DFT results

Formula	Symmetry	Theory	Lowest optical phonon at the zone centre (negative if imaginary) [cm⁻¹]
Ag2 Al4 Cu1	Imm2	PET-OMat-S (machine-learned potential)	51.12
Ca1 Sn2	R-3m	SevenNet-0 (machine-learned potential)	110.3
Br1 Ca4 I1 N2	R-3m	PET-MAD-S 1.6 (machine-learned potential)	57.47
Ag2 Au3 In4	P3m1	DFT-PBEsol	26.22
La3 Sb2 Sn1	Immm	AM05	56.65
Co3 Nb2 Sn1	P63/mmc	MACE-MPA-0 (machine-learned potential)	54.52
Hg2Zn2SeTe3	P3m1	Stillinger-Weber (force field)	31.49
Bi1 N1 Sr2 Zn1	P21/m	PET-MAD-S 1.6+D3(BJ) (machine-learned potential)	49.48
Ga1 In4 P4 Sb1	Imm2	DFT-PBEsol	33.90
Bi1 Pd4 Pt1	C2/m	PET-MAD-S 1.6 (machine-learned potential)	61.95
Hf1 S3 Se3 Zr2	R3	PET-OMAD-S+D3(BJ) (machine-learned potential)	68.69
Co2 Fe2 Mn1	Fmmm	MEAM (force field)	52.80
Au1 Ba1 Bi2 Pt1	P21/m	PET-OMAD-S (machine-learned potential)	28.95
Rh2 Sn4 Zn1	R-3m	PET-OMat-S (machine-learned potential)	50.53
As1 Cu1 In2 Te2	I-4m2	PET-OMat-S (machine-learned potential)	40.14
Ag2 In2 Sn1	P4/mbm	MACE-MPA-0 (machine-learned potential)	31.52
TiFeIrGa	F-43m	DFT-PBEsol	210.7
Ni1 Ru1 Sc1 Si2	I-4m2	DFT-PBEsol	164.2
Au3 Ba4	P-1	PET-MAD-S 1.6 (machine-learned potential)	32.76
Ga2BAs2Sb	Imm2	PET-MAD-S 1.6 (machine-learned potential)	90.18
Co1 Fe1 Ga1	I4mm	MACE-MPA-0 (machine-learned potential)	167.8
Nb1 Sc2 Si2	P4/mbm	DFT-PBEsol	135.1
Pb7 S3 Se4	C2/m	DFT-PBEsol	32.92
Cr1 Ni5	P-62m	DFT-PBEsol	158.2
Ir2 Mg1 Sc3	P4/mmm	DFT-PBEsol	68.19
Ru5 Ta2 V1	Pbam	DFT-PBEsol	64.34
MgHfBi	P4/nmm	DFT-PBEsol	65.54
Al3 Ru2 Zn1	P4/mmm	DFT-PBEsol	122.1
Ag2 Ca4 Sr1	P21/m	PET-OMat-S (machine-learned potential)	35.94
Cu1 Ga1 Y2	P4/mmm	DFT-PBEsol	105.1
Al2 In1 Zn2	I4/mmm	PET-OMat-S (machine-learned potential)	65.03
SrRhZn	P4/nmm	PET-OMAD-S (machine-learned potential)	85.07